Calculated properties

Compound, Symmetry, Case, Method, Remark, Result
Ce2N2Se, P-3m1, "(11-20) surface, 3.9 Å film", DFT-HSE06, -, mean distance to the nearest neighbour 2.247 Å; distance between the film's outermost nuclei 2.315 Å; shortest distance between two atoms 2.063 Å
rhombohedral ZrP, "R3m, rhombohedral", -, DFT-r2SCAN, -, lattice constant a 3.679 Å; lattice constant c 19.16 Å
orthorhombic Ba3Pb5, "Cmcm, orthorhombic", "(100) facet, 11.1 Å thin film", PET-OMat-S (machine-learned potential), -, surface energy 0.37 J/m2
monoclinic Ti6PtNiSi8, "Pm, monoclinic", "neutral Ti vacancy (V_Ti) (site 2 of 6), 32-atom host supercell, chemical potentials taken from the elemental phases", PET-MAD-S 1.6 (machine-learned potential), -, formation energy 3.12 eV
CuSnSb, P3m1, "neutral Sn vacancy, 27-atom cell, from the pure elements", SevenNet-l3i5 (machine-learned potential), -, formation energy 0.83 eV
Ga5Al3Se4S4, P3m1, "P substituting for S (site 1 of 4), 1 in 12", HSE06+D3(BJ), doubtful, net spin moment of the cell 1 μB
rhombohedral La4Zr3O12, "R-3, rhombohedral", -, DD-r2SCANH, -, computed widest gap near the Fermi level 6.310 eV; computed gap between filled and empty levels 6.310 eV
monoclinic TaPt3Ni, "C2/c, monoclinic", "(001) facet, 8.9 Å thin film", HSE12s, -, computed band gap 0.00 eV
hexagonal Ti4C2GeSn, "P-6m2, hexagonal", "(11-20) facet, 6.2 Å thin film", r2SCAN+rVV10, -, density of states within about 0.2 eV of the Fermi level 0.689 states/eV per atom
YAg5, F-43m, "Pt substituting for Ag (6-fold site), 1 in 20", DFT-HSE06, -, substitution energy -1.12 eV
cubic Cr3Ir, "Pm-3n, cubic", "Ag-for-Ir substitution (Ag_Ir), 1/8 substitution", rMS-RPBEl, -, density of states within about 0.4 eV of the Fermi level 1.295 states/eV per atom
monoclinic MgV2O6, "C2/m, monoclinic", "neutral native Mg interstitial (Mg_i), simulation box of 27 atoms", DFT-HSE06, doubtful: the cell isn't fully relaxed, computed widest gap near the Fermi level 2.047 eV; computed gap between filled and empty levels 2.047 eV; net spin moment of the cell 2 μB; largest spin moment on one atom 0.761 μB
Ba5Sb4, Cmce, "(001) surface, 13.5 Å film", DFT-PBEsol, -, surface energy 0.42 J/m2
Hf2NiCu3Ga2, P3m1, "(11-20) surface, 8.2 Å film", DFT-PBEsol, -, surface energy 2.05 J/m2
Pd5Al3, Pbam, "Sn substituting for Al (8-fold site), 1 in 12", mBEEF, doubtful: it includes the strain energy of another functional's geometry, substitution energy 1.66 eV
Fe2Co5NiPd4, Cm, -, DFT-HSE06, doubtful: it includes the strain energy of another functional's geometry, formation energy -0.21 eV/atom